First-principles data

[DFT (r2SCAN)] amorphous InGaZnO4 of low density (5.24 g/cm³), In atom (neighbours O at 2.05, 2.09, 2.10 and 2.16 Å; H at 1.97 Å; nearest metal Ga at 2.94 Å; 1.97 Å from the defect) at an O vacancy holding one H (charge 0; as H on metal; the missing O was bonded to 1 Ga and 2 Zn; nearest metals Ga at 1.7 Å, Zn at 1.8 Å, Zn at 1.8 Å, In at 3.1 Å and Zn at 3.5 Å) (remark: a learned potential made the glass; it may ionize in a larger cell; this form is never the stable one in HSE06): net s spin on the atom (in its PAW sphere) = 0.015 electrons, net p spin on the atom (in its PAW sphere) = 0.018 electrons, net d spin on the atom (in its PAW sphere) = 0.006 electrons
[LAK on r²SCAN geometries] a-In–Ga–Zn–O with cation ratio In:Ga:Zn = 2:1:3, Zn atom (neighbours O at 1.90, 1.95 and 1.96 Å; nearest metal Ga at 2.88 Å; 1.91 Å from the defect) at an O vacancy (charge +1; the missing O was bonded to 1 Ga and 3 Zn; nearest metals Ga at 1.8 Å, Zn at 1.9 Å, Zn at 2.4 Å, Zn at 2.4 Å and Zn at 3.3 Å) (remark: a learned potential made the glass; it may ionize in a larger cell; this form is never the stable one in HSE06): net s spin on the atom (in its PAW sphere) = 0.029 electrons, net p spin on the atom (in its PAW sphere) = 0.040 electrons, net d spin on the atom (in its PAW sphere) = 0.010 electrons